Calculated properties

H-covered Si(001)-2×1, band of the wag of SiH2 bonded to two Si (2 modes per cell) at the reacting site before the step H* + H* → H2(g) (with both atoms from the first of two neighbouring top atoms that aren't dimerised (SiH-H and SiH-H); each site atom also has an outer H), 2.4 nm² cell by r2SCAN+rVV10 (remark: not checked against measurements; this method's intensities are noisy on Si and Ge, and weak ones by twofold or more) -> absolute IR intensity A per cell (E-field perpendicular to the surface) 0.3 km/mol
hydroxyl-covered (0001) face of alpha-Al<sub>2</sub>O<sub>3</sub> with 15.3 bridged OH groups/nm², band of the bend of OH bonded to two Al (the 3rd highest in wavenumber of 4 such; 2 modes per cell) at the reacting site after the step O-H* + MoOCl4 → O-MoOCl3* + HCl, simulation cell of 1.4 nm² by DFT-PBEsol (remark: not checked against measurements; the product may have lower forms; less sure, as it couples to atoms that were held) -> absolute IR intensity A per cell (E-field perpendicular to the surface) 44 km/mol
a-SiO<sub>2</sub> surface at a coverage of 4.1 OH/nm², band of the Si-O stretch of OH bonded to Si (mixed with the motion of the slab's own bonds; bend of OH bonded to Si; 6 modes per cell) at the reacting site before the step O-H* + O-MoCl4* → (O)2MoCl3* + HCl (earlier: MoCl5 binds at O-H and loses Cl as HCl), simulation cell of 1.5 nm² by DFT-PBEsol (remark: not checked against measurements; one small patch, and a learned potential made the glass) -> absolute IR intensity A per cell (E-field perpendicular to the surface) 490 km/mol
β-Si<sub>3</sub>N<sub>4</sub>(0001) (NH<sub>2</sub>: 6.0 nm⁻², NH: 6.0 nm⁻²), band of the bend of NH bonded to two Si (the higher in wavenumber of 2 such; 2 modes per cell) at the reacting site after the step N-H* + SiMe2(NMe2)2 → N-SiMe(NMe2)2* + CH4, simulation cell of 1.5 nm² by r2SCAN+rVV10 (remark: not checked against measurements; the product may have lower forms) -> absolute IR intensity A per cell (E-field perpendicular to the surface) 110 km/mol